Calculations on HfTaGaC in P-3m1 with optB88-vdW yield a density of states within about 0.2 eV of the Fermi level of 0.294 states/eV per atom.
With hybrid DFT (HSE06), we obtain for Ru<sub>2</sub>WGe in P4/mmm, tetragonal a density of states within about 0.2 eV of the Fermi level of 0.443 states/eV per atom, a mean Fermi velocity of 6.336 10⁵ m/s, a shear modulus (Hill average) of 124.2 GPa, a Young's modulus (Hill average) of 327.8 GPa, an elastic constant C11 of 541.5 GPa and an elastic constant C12 of 145.7 GPa.
With DFT (PBEsol), we obtain for ZnNiGe in P4/nmm, tetragonal a density of states within about 0.2 eV of the Fermi level of 0.536 states/eV per atom, a shear modulus (Hill average) of 41.65 GPa, a Young's modulus (Hill average) of 112.1 GPa, an elastic constant C11 of 176.8 GPa, an elastic constant C12 of 62.47 GPa and an elastic constant C13 of 99.66 GPa.
Calculations on Zn<sub>2</sub>Pd<sub>2</sub>MgSr in P-3m1, trigonal with DFT (r2SCAN) yield a density of states within about 0.2 eV of the Fermi level of 0.402 states/eV per atom.
Calculations on PtCoW in Imm2, orthorhombic (-1% uniaxial strain parallel to [010]) with DFT-LDA yield a density of states within about 0.2 eV of the Fermi level of 0.759 states/eV per atom, a mean Fermi velocity of 4.056 10⁵ m/s, an energy relative to the unstrained cell of 0.881 meV/atom and a uniaxial stress, positive in tension of -2.223 GPa.
With BEEF-vdW, we obtain for SnAg<sub>4</sub>Ni in C2/m, monoclinic a density of states within about 0.2 eV of the Fermi level of 0.404 states/eV per atom.
Calculations on TaNbCo6 in Fm-3m (+3% biaxial strain in the (110) plane, other dimensions held) with hybrid DFT (HSE06) yield a density of states within about 0.2 eV of the Fermi level of 0.387 states/eV per atom, an energy relative to the unstrained cell of 39.49 meV/atom and a mean in-plane stress, positive in tension of 17.02 GPa.
Calculations on Cr<sub>3</sub>B<sub>4</sub> in Immm, orthorhombic with MVS yield a density of states within about 0.2 eV of the Fermi level of 0.669 states/eV per atom.
With DFT-LDA, we obtain for Sc3O in R-3c a density of states within about 0.2 eV of the Fermi level of 1.147 states/eV per atom.
Calculations on Al<sub>3</sub>C in R-3m, rhombohedral with DFT (PBEsol) yield a density of states within about 0.2 eV of the Fermi level of 0.240 states/eV per atom, a mean Fermi velocity of 8.778 10⁵ m/s, a Drude plasma energy (mean over directions) of 6.682 eV, a Drude plasma energy (in the basal plane) of 7.237 eV, a Drude plasma energy (along c) of 5.404 eV and a resistivity times mean free path, ρλ (mean over directions) of 11.39 10⁻¹⁶ Ω m².
With r2SCAN+SOC, we obtain for CdAu<sub>5</sub> in P-62m, hexagonal a density of states within about 0.2 eV of the Fermi level of 0.273 states/eV per atom.
With MS-B86bl, we obtain for Mo<sub>5</sub>VGe<sub>2</sub> in P-4m2, tetragonal a density of states within about 0.2 eV of the Fermi level of 0.522 states/eV per atom.
With HSE12s, we obtain for MgCaBa in Imma, orthorhombic (remark: doubtful: the average over energy may be far from the value at the Fermi level itself, and can even change the other way) a density of states within about 0.2 eV of the Fermi level of 1.025 states/eV per atom.
Calculations on Sn3PbSi2 in Imm2 with DFT (r2SCAN) yield a density of states within about 0.2 eV of the Fermi level of 0.045 states/eV per atom.
With HISS, we obtain for C40 vanadium disilicide in P6<sub>2</sub>22, hexagonal ((11-20) in-plane biaxial strain of +2%) a density of states within about 0.2 eV of the Fermi level of 0.341 states/eV per atom, an energy relative to the unstrained cell of 15.82 meV/atom and a mean in-plane stress, positive in tension of 9.990 GPa.
Calculations on CaGa6 in P4/mmm (on the lattice of SrGa6) with DFT (r2SCAN) yield a density of states within about 0.2 eV of the Fermi level of 0.302 states/eV per atom.